Computed values

wurtzite aluminium nitride, complex of carbon at the nitrogen position and a nitrogen-site vacancy, charge -1, spin 1/2, about Cs symmetry, nucleus: N with 4 Al at 1.87 to 1.89 Å, 4.49 Å from the atom with the most spin by DD-PBE0 on HSE06 geometries -> isotropic hyperfine parameter A_iso of ¹⁴N 25.0 MHz, b(¹⁴N) in A∥ = a + 2b 2.45 MHz, ¹⁴N quadrupole coupling constant e²qQ/h -0.09 MHz, site spin magnetisation (Voronoi-cell integration) 0.056 electrons
Sc–O bond cleavage in ScF2(H2O)-OSc(OH)2(H2O) (a cluster model of Sc2O3) by HF together with H3O⁺ in aqueous solution, reactants plus 3 explicit H2O, preformed etchant complex conc. 1 M, incoming group attaches to the metal first by ωB97M-V/C-PCM//B3LYP-D4 (remark: this method missed its lab check; the change with temperature is unreliable; the metal has fewer neighbors than in many solids, so may react far more easily than its film; the metal may hold too few waters; ωB97M-V's barriers on metals are below measured ones; forms with a further bridge, which can be much lower, were left out) -> lg(k/s⁻¹) per bond from Eyring theory at 80 °C and c(preassociated etchant) = 1 mol/L 5.1
the gas-phase reaction Si(CH2tBu)F3 → SiF3 + CH2tBu by PBE0-D3(BJ) -> interatomic distance from silicon to the carbon atom of the leaving ligand in the reactant 1.838 Å, overall Wiberg-Mayer bond order between the leaving ligand and the rest of the complex 0.86, reciprocal of the compliance constant of the bond that breaks 314 N/m, Σq_Bader over the atoms of the leaving ligand, reactant state -0.64 e, De (frozen fragment geometries) 448 kJ/mol
the gas-phase dissociation Hf(MeCp)2Me(OMe) → Hf(MeCp)Me(OMe) + MeCp by r2SCAN-D4//ωB97X-D3(BJ) (remark: not checked against measurements) -> D_0 3.83 eV
bare (111) face of platinum, reaction Mo(MeCp)(CO)2(NO) → C8H6MoNO3* + H* (by C-H scission; Mo(MeCp)(CO)2(NO) = dicarbonyl(methylcyclopentadienyl)(nitrosyl)molybdenum), 1.07 nm² periodic slab, gas held at 10 Pa by transition-state theory on optB88-vdW//r2SCAN+rVV10 (remark: r2SCAN+rVV10 missed its lab check on sticking probabilities; assumes that the H is carried off; its electronic state is in doubt; with estimated vibrations) -> log10 of the net rate per site in s⁻¹ at 150 °C, ignoring competing reactions 2.0, log10 of the net rate per site in s⁻¹ at 250 °C, ignoring competing reactions 3.8, log10 of the net rate per site in s⁻¹ at 350 °C, ignoring competing reactions 4.1, log10 of the net rate per site in s⁻¹ at 450 °C, ignoring competing reactions 4.1
TiAl [P4/mmm], N migration by the interstitial mechanism, at the highest saddle for diffusion in three dimensions, N next to 2 Al and 2 Ti by r2SCAN (remark: run without spin, though r2SCAN would give the crystal moments) -> net Bader charge of nitrogen -2.05 e, N Bader volume 13.2 Å³
single Mo adatom at an Sn-substituted close-packed step of Mo(110), with every second edge atom replaced by Sn by PBEsol (remark: the adatom is metastable, as it's lower once it enters or rearranges the surface; the added element's arrangement is assumed) -> ΔE(terrace → step foot) -0.566 eV
isolated neutral As–Hg diatomic system, head-on impact, CM-frame energies, lowest electronic state obtained by scalar-relativistic MP2 (remark: not checked against measurements) -> distance of closest approach at 1 eV 2.277 Å, distance of closest approach at 3 eV 1.964 Å, distance of closest approach at 10 eV 1.694 Å, distance of closest approach at 30 eV 1.445 Å, distance of closest approach at 100 eV 1.173 Å, distance of closest approach at 300 eV 0.937 Å
Pca21-phase Hf0.5Zr0.5O2 doped with 6.25% Y and 6.25% Ga (cation-site basis) and containing 3.12% compensating O vacancies (O-site basis), fully relaxed, one Hf14Zr14Y2Ga2O62 special quasirandom structure (SQS), single-domain, x_1 along the long axis and x_3 along P, with P referenced to fluorite by PBEsol (remark: not checked against measurements) -> elastic modulus C44 71 GPa, elastic modulus C55 61 GPa, elastic modulus C66 94 GPa
reaction HF + Ge(OH)3(OGe(OH)3) → GeF(OH)3 + Ge(OH)4 in aqueous solution, 1 mol dm⁻³ in pure water, undissociated forms, no explicit solvent by LC-ωPBE-D3(BJ)/SMD//B3LYP-D4 (remark: checked against only a few measurements; the continuum hydrates HF too weakly) -> change in Gibbs energy on reaction at 25 °C -28.6 kJ/mol
isolated neutral Co–Pb diatomic system, head-on impact, CM-frame energies, lowest electronic state obtained by scalar-relativistic CCSD(T) (remark: not checked against measurements; lacks spin-orbit coupling, which matters here) -> distance of closest approach at 30 eV 1.419 Å, distance of closest approach at 100 eV 1.148 Å
clean TiN(100) surface, reaction RuCp2 → C10H9Ru* + H* (by C-H scission, on the surface's metal atoms; RuCp2 = bis(cyclopentadienyl)ruthenium) at a full inhibitor layer of 3-hexyne (bound by hexyne → C6H9* + ½ H2; 2.8 per nm²), less one molecule per cell,, 1.78 nm² periodic slab, gas held at 10 Pa by transition-state theory on rev-vdW-DF2//r2SCAN+rVV10 (remark: not checked against measurements; with estimated vibrations) -> activation energy for reaction out of the adsorbed state from the Arrhenius equation at 250 °C 1.61 eV, log10 k_fwd (k_fwd in s⁻¹, adsorbed reactant) at 250 °C -2.8, log10(k_−1/s⁻¹) for the reverse step at 250 °C 6.7, log10 of the probability of reaction per gas-surface collision at 250 °C -12.7
a-InGaZnO (In:Ga:Zn = 5:1:6), 12 O atoms (those within 4 Å of the defect) at interstitial H (charge -1; as H on metal; nearest metals In at 1.9 Å, Zn at 1.9 Å, Zn at 3.0 Å, In at 3.1 Å and In at 3.3 Å) by r2SCAN (remark: not checked against measurements; a learned potential made the glass; usually not the lowest form at this charge; without the cell's charged background, about 0.2 eV higher per unit of positive charge) -> average O 1s XPS binding-energy shift (initial-state approximation, referenced to the same atoms without the defect) -0.05 eV
Al8Mo3 [C2/m], interstitial Al, cell with β = 101° by r2SCAN + transition-state theory with r2SCAN vibrations (remark: this method missed its lab check on diffusion in compounds; the barrier is too low for transition-state theory) -> log10 Dd ∥ b (defect diffusivity in cm²/s, T = 300 °C) -3.7
gaseous SiMe2Cl2, name: dichlorodimethylsilane by B2GP-PLYP-D3(BJ)//ωB97X-D3(BJ) (remark: not checked against measurements; the ion is at best metastable) -> vertical detachment energy of the anion 2.12 eV
LaPt [#63], DFT-r2SCAN optimised structure, a0 < c0 < b0 by r2SCAN -> ρ₀λ product along a (constant mean free path approximation) 11.5 ×10⁻¹⁶ Ω m², product of bulk resistivity and electron mean free path for current along b, with constant mean free path 15.1 ×10⁻¹⁶ Ω m², product of bulk resistivity and electron mean free path for current along c, with constant mean free path 8.53 ×10⁻¹⁶ Ω m², resistivity times electron mean free path (same λ for all states, from the directional mean of the conductivity) 11.1 ×10⁻¹⁶ Ω m²
a-HfO2 slab with 6.7 surface OH per nm², (cyclopentadienyl)tris(dimethylamido)hafnium adsorbed, 1.19 nm² periodic slab, gas held at 10 Pa by transition-state theory on optB88-vdW//r2SCAN+rVV10 (remark: not checked against measurements; includes a rearrangement of the surface; one patch of a glass that a learned potential made) -> log10 θeq of the intact molecule at 250 °C, neglecting reactions -3.5
a-InGaZnO (In:Ga:Zn = 10:1:1), In atom (with a share of the trapped electrons; neighbours O at 2.16, 2.19, 2.22, 2.25 and 2.43 Å; nearest metal In at 3.01 Å; 2.09 Å from the defect) at an O vacancy (charge 0; the missing O was bonded to 3 In; nearest metals In at 1.4 Å, In at 2.1 Å, In at 2.2 Å, In at 3.2 Å and In at 3.6 Å) by r2SCAN (remark: not checked against measurements; a learned potential made the glass; with the core hole its sign may differ) -> initial-state indium 1s core-electron binding energy minus its mean value in the film without defects 0.40 eV, ΔEB(In 1s, initial state) with respect to the same site in the defect-free cell 0.45 eV
exchange reaction NbI5(g) + AlH(CH3)2(g) → NbHI4(g) + Al(CH3)2I(g) by PBE0-D3(BJ)//ωB97X-D3(BJ) (remark: not checked against measurements) -> ΔHTS (298 K, singlet, step 2 of 2, vs. separated reactants) -128.2 kJ/mol
gas-phase dissociative electron attachment e⁻ + W(OMe) → W + OCH3⁻ by ωB97M-V//ωB97X-D3(BJ) (remark: not checked against measurements; includes a large, rough spin-orbit shift; a ground state's spin is unsure) -> thermodynamic energy threshold E_thr at 0 K 2.66 eV
NH2/NH-terminated amorphous Si3N4 (4.3 NH2/nm², 4.3 NH/nm²), reaction SiMe2Cl2 → SiC2H6Cl* + Cl* (SiMe2Cl2 = dichlorodimethylsilane), supercell area of 1.16 nm² by ωB97M-V//r2SCAN+rVV10 (remark: not checked against measurements; its edge-sharing tetrahedra may be unusually reactive; one patch of a glass that a learned potential made; the slab has a lower form) -> ΔE_rxn (separated reactants → adsorbed products) -0.81 eV
Ge(SiH3)2(OH)-SiH3 + CH3C(O)OOH reaction in water (Ge-Si bond oxidation, cluster model of SiGe), 1 M etchant, +3 explicit H2O, multi-step oxidation by PBE0-D3(BJ)/SMD//B3LYP-D4 (remark: this method missed its lab check; the vibrations don't confirm a saddle) -> ΔG_TS1 relative to the sum of the isolated reactants (Si–O bond making, T = 25 °C) 69.4 kJ/mol
reaction H2* + Cl* → HCl* + H* on Ir(111) precovered with 5.8 I per nm², A = 1.03 nm² by optB88-vdW//rev-vdW-DF2 (remark: not checked against measurements; an adsorbed state may be short-lived; only a state on top of the layer, and a chemisorbed one may have been missed) -> reaction energy for separately adsorbed reactants and products 0.03 eV
Pd-substituted Al3Sc(111) (one Al replaced in the terminating Al/Sc plane) by rev-vdW-DF2 (remark: this method missed its lab check on pure metals) -> formation energy of substitutional Pd on the Al site (referenced to the elemental solids) -0.54 eV, energy change on moving the impurity to this site from an equivalent site 4.9 Å below the surface 0.35 eV